{"compound": "Rb2K2BeAsP", "space_group": "R3m", "system": "-3% uniaxial strain along [11-20]", "method": "HSE06 hybrid DFT", "calculated VBM–CBM gap [eV]": 1.5}
{"compound": "ZnAsS3", "space_group": "C2/m", "system": "+1% biaxial strain in the (001) plane", "method": "HSE06+D3", "calculated VBM–CBM gap [eV]": 2.7}
{"compound": "ScAl2N3", "space_group": "Imm2", "method": "HSE06 hybrid DFT", "calculated VBM–CBM gap [eV]": 3.8}
{"compound": "Ba2H3Br", "space_group": "P-3m1", "system": "+1.5% shear deformation between [11-20] and [1-100]", "method": "evGW@r²SCAN", "calculated VBM–CBM gap [eV]": 4.6}
{"compound": "Cu2CdIn2Se5", "space_group": "Cm", "method": "r2SCAN meta-GGA", "calculated VBM–CBM gap [eV]": 0.0}
{"compound": "Sr2IrRuFe2Ge4", "space_group": "C222", "method": "HSEsol", "calculated VBM–CBM gap [eV]": 0.0}
{"compound": "GaOCl (gallium oxychloride)", "space_group": "P2_1/m", "method": "HSE06+D3", "remark": "doubtful: it relaxed to a cell whose proportions differ from the given one's by over 8%", "calculated VBM–CBM gap [eV]": 3.9}
{"compound": "ordered MgAl1.5In0.5O4", "space_group": "Cm", "method": "DD-r²SCANH+SOC", "calculated VBM–CBM gap [eV]": 6.8}